At the DFT-PBEsol level, Nb3CN2 (space group Cmc21) shows a density of states within about 0.4 eV of the Fermi level of 0.343 states/eV per atom.
At the DFT-r2SCAN level, the neutral point defect V_Ba in cubic BaSrMg4 (space group F-43m) (relative to the pure elements, supercell of 24 atoms) (remark: doubtful) shows a formation energy of 1.84 eV.
According to DFT-r2SCAN, monoclinic VMoAs4 (space group Cm) has a lattice constant a of 9.072 Å, a lattice constant b of 3.325 Å, a lattice constant c of 7.561 Å, a density of 7.482 g/cm³, a mean distance to the nearest neighbour of 2.544 Å and a β of the conventional cell of 119.6 °.
According to DFT-HSE06, rhombohedral Ca3LaAl8 (space group R3m) has a density of states within about 0.4 eV of the Fermi level of 0.425 states/eV per atom.
At the DFT-HSE06 level, rhombohedral Ba3W2O9 (space group R-3c) shows a formation energy of -2.70 eV per atom.
According to DFT-HSE06, orthorhombic Ta2Mo4RuIr (space group Pmmm) has a calculated band gap of 0.00 eV.
According to DFT-r2SCAN, the (001) surface of B19 MoRh (space group Pmma) (19.1 Å slab) has a mean distance to the nearest neighbour of 2.696 Å, a distance between the film's outermost nuclei of 17.44 Å and a shortest distance between two atoms of 2.689 Å.
At the mBEEF level, the neutral point defect H_i in tetragonal BaMg2Ag4 (space group I4/mmm) (relative to the pure elements, supercell of 28 atoms) (remark: doubtful: it includes the strain energy of another functional's geometry) shows a formation energy of 0.35 eV.
At the DFT-PBEsol level, tetragonal Hf3TaMn4 (space group P4/mmm) shows a lowest optical phonon at the zone centre (negative if imaginary) of 55.36 cm⁻¹.
According to GAM, the point defect Zn_Al in hexagonal YCu2Al3 (space group P6/mmm) (substitution level 1/18) has a density of states within about 0.4 eV of the Fermi level of 0.258 states/eV per atom.
At the DFT-HSE06 level, Fe substituting for B (6-fold site) in alpha-B (space group R-3m) (1 in 48) shows a lattice constant a of 4.828 Å, a lattice constant c of 12.72 Å, a mean distance from the doped site to its 6 nearest neighbours of 2.040 Å and a change in volume per atom of 0.665 %.
According to DFT-PBEsol, the neutral point defect V_Cd (site 2 of 2) in trigonal Cd2Zn4SeTe5 (space group P3m1) (36 atoms per supercell) (remark: doubtful: the moment doesn't fit the electron count, so bands are partly filled on this k-mesh) has a net spin moment of the cell of 0.519 μB and a largest spin moment on one atom of 0.057 μB.
At the DFT-PBEsol level, triclinic CuFeBr3I (space group P1) shows a largest spin moment on one atom of 3.509 μB.
According to DFT-PBEsol, tetragonal LaRhNiSnSb (space group P4/nmm) has a shear modulus (Hill average) of 50.99 GPa, a Young's modulus (Hill average) of 133.8 GPa, an elastic constant C11 of 184.9 GPa, an elastic constant C12 of 66.24 GPa, an elastic constant C13 of 99.03 GPa and an elastic constant C33 of 171.9 GPa.
According to r²SCAN+D4, the (001) surface of orthorhombic UB2C (8.1 Å slab) has a calculated band gap of 0.00 eV. As measured, bulk UB2C (β, rhombohedral, R-3m) has a band gap of 0 eV (a metal, no gap).
According to DFT (LDA), the neutral point defect V_Fe in alpha-FeSO4 (36 atoms per supercell) has a calculated widest gap near the Fermi level of 0.294 eV and a calculated gap between filled and empty levels of 0.000 eV.
At the rMS-RPBEl level, cubic HfFe4Pt (space group F-43m) shows a density of states within about 0.4 eV of the Fermi level of 0.823 states/eV per atom, a spin polarisation near the Fermi level of -28.46 % and a largest spin moment on one atom of 2.129 μB.
According to LDA (VWN), Ti4Ni4GeSi3 (space group Pm) (remark: doubtful: the average over energy may be far from the value at the Fermi level itself, and can even change the other way) has a density of states within about 0.4 eV of the Fermi level of 0.541 states/eV per atom.
According to DFT-r2SCAN, the (11-20) surface of hexagonal FrZnAs (space group P-6m2) (10.6 Å slab) has an electron affinity of 2.16 eV.
According to DFT-PBEsol, the neutral point defect H_i in rhombohedral TaIrCoAl (space group R3m) (32 atoms per supercell) (remark: doubtful: the moment doesn't fit the electron count, so bands are partly filled on this k-mesh) has a net spin moment of the cell of 0.778 μB and a largest spin moment on one atom of 1.282 μB.
According to r²SCAN+D3(BJ), a neutral Te-on-Ti antisite in Ti3VTe8 (space group R-3m) (24-atom cell) has a density of states within about 0.4 eV of the Fermi level of 0.469 states/eV per atom, a spin polarisation near the Fermi level of 33.91 %, a net spin moment of the cell of 3.418 μB and a largest spin moment on one atom of 1.895 μB.
At the DFT-HSE06 level, tetragonal Ac2O2BrCl (space group P4mm) (remark: doubtful: it includes the strain energy of another functional's geometry) shows an energy of mixing from AcOBr and AcOCl in the P4/nmm structure of 4.782 meV/atom.
According to WC, the point defect Ti_Zr (site 1 of 2) in tetragonal HfZr4N5 (space group I4/mmm) (x_Ti = 25%) has a density of states within about 0.4 eV of the Fermi level of 0.360 states/eV per atom.
At the r²SCAN+rVV10 level, the (100) surface of LaCoNiP2 (space group I-4m2) (7.6 Å film) shows a magnetic moment of 0.14 μB per atom.